- monoclinic PaCCl (#12): HSE06 magnitude of the largest Pa magnetic moment within atomic spheres 0.43 Bohr magnetons
- monoclinic KHgNiCl6 (#5): HSE06 magnitude of the largest Ni magnetic moment within atomic spheres 1.63 Bohr magnetons, magnitude of the largest Cl magnetic moment within atomic spheres 0.14 Bohr magnetons, magnitude of the largest Hg magnetic moment within atomic spheres 0.12 Bohr magnetons
- tetragonal Y2RuPtC (#123): HSE06 magnitude of the largest Ru magnetic moment within atomic spheres 0.28 Bohr magnetons
- monoclinic Rb3Li2VF9 (#12): HSE06 magnitude of the largest V magnetic moment within atomic spheres 0.78 Bohr magnetons
- monoclinic La4RhBr5 (#12): HSE06 magnitude of the largest La magnetic moment within atomic spheres 0.23 Bohr magnetons
- monoclinic FrWF6 (#15): HSE06 magnitude of the largest W magnetic moment within atomic spheres 0.44 Bohr magnetons
- tetragonal MnInWO6 (#102): HSE06 magnitude of the largest Mn magnetic moment within atomic spheres 3.39 Bohr magnetons
- triclinic Tl2SrUBr8 (#2): HSE06 magnitude of the largest U magnetic moment within atomic spheres 1.94 Bohr magnetons
- kanonaite (MnAlSiO5): HSE06 magnitude of the largest Mn magnetic moment within atomic spheres 3.26 Bohr magnetons
- tetragonal Mg30MnVO32 (#123): HSE06 magnitude of the largest Mn magnetic moment within atomic spheres 4.17 Bohr magnetons, magnitude of the largest V magnetic moment within atomic spheres 2.18 Bohr magnetons
- tetragonal KTl2Cu2F7 (#139): HSE06 magnitude of the largest Cu magnetic moment within atomic spheres 0.83 Bohr magnetons
- NiSbF (Pmmn): HSE06 magnitude of the largest Ni magnetic moment within atomic spheres 0.72 Bohr magnetons
- monoclinic Ba6Y2Co4O15 (#13): HSE06 magnitude of the largest Co magnetic moment within atomic spheres 2.87 Bohr magnetons, magnitude of the largest O magnetic moment within atomic spheres 0.26 Bohr magnetons
- monoclinic VO2 (#14): HSE06 magnitude of the largest V magnetic moment within atomic spheres 0.80 Bohr magnetons
- orthorhombic TlIrTeO6 (#74): HSE06 magnitude of the largest Ir magnetic moment within atomic spheres 0.80 Bohr magnetons
- trigonal Ba3MnSn2O9 (#164): HSE06 magnitude of the largest Mn magnetic moment within atomic spheres 2.70 Bohr magnetons
- tetragonal Mg30FeNbO32 (#123): HSE06 magnitude of the largest Fe magnetic moment within atomic spheres 3.46 Bohr magnetons, magnitude of the largest Nb magnetic moment within atomic spheres 1.44 Bohr magnetons
- tetragonal Rb2MnBrCl5 (#107): HSE06 magnitude of the largest Mn magnetic moment within atomic spheres 3.24 Bohr magnetons
- cubic LiBa2PtO6 (#225): HSE06 magnitude of the largest Pt magnetic moment within atomic spheres 0.90 Bohr magnetons, magnitude of the largest O magnetic moment within atomic spheres 0.25 Bohr magnetons
- LiCaCrF6 (P-31c): HSE06 magnitude of the largest Cr magnetic moment within atomic spheres 2.43 Bohr magnetons
- monoclinic BeVSi2O6 (#15): HSE06 magnitude of the largest V magnetic moment within atomic spheres 2.26 Bohr magnetons
- monoclinic K3Ag2FeF9 (#12): HSE06 magnitude of the largest Fe magnetic moment within atomic spheres 4.10 Bohr magnetons, magnitude of the largest Ag magnetic moment within atomic spheres 0.30 Bohr magnetons, magnitude of the largest F magnetic moment within atomic spheres 0.20 Bohr magnetons
- monoclinic Mg3FeO4 (#12): HSE06 magnitude of the largest Fe magnetic moment within atomic spheres 3.43 Bohr magnetons
- monoclinic RbNaRu2O8 (#13): HSE06 magnitude of the largest Ru magnetic moment within atomic spheres 0.38 Bohr magnetons, magnitude of the largest O magnetic moment within atomic spheres 0.12 Bohr magnetons